DFT results

Formula	System	Method	Remark	Result
one argon atom on suspended monolayer 1H-WSe₂ with a single top-side selenium vacancy	in its physisorption potential well on the upper side	HSE06-D3(BJ) on r²SCAN+rVV10 geometries	-	theoretical gap between the filled and empty levels at Γ (in a periodic sheet of 80 atoms) 1.74 eV
one Si atom on free-standing monolayer 1H-WSe₂ with two Se vacancies, one in each face and as close as they can be	at the top of the permeation barrier	HSE06-D3(BJ) on r²SCAN+rVV10 geometries	bonds of the sheet break open	theoretical gap between the filled and empty levels at Γ (in a periodic sheet of 79 atoms) 1.00 eV
one Ne atom on free-standing monolayer h-BN with a triangular 16-atom hole (ten B and six N) whose 12 rim atoms are replaced by O	upper-side physisorption minimum, relaxed defect with inequivalent faces (one labelled upper)	HSE06-D3(BJ) on r²SCAN+rVV10 geometries	-	theoretical gap between the filled and empty levels at Γ (in a periodic sheet of 112 atoms) 6.05 eV
one H atom on free-standing monolayer h-BN with a six-atom hole (one ring) whose 6 rim atoms each carry one H	where it lands	r²SCAN+rVV10	-	theoretical gap between the filled and empty levels at Γ (in a periodic sheet of 72 atoms) 1.08 eV
one Cl atom on free-standing monolayer h-BN with a single N vacancy	the relaxed defect's two sides differ, and one is called the upper, where it lands from above	HSE06-D3(BJ) on r²SCAN+rVV10 geometries	-	theoretical gap between the filled and empty levels at Γ (in a periodic sheet of 71 atoms) 5.02 eV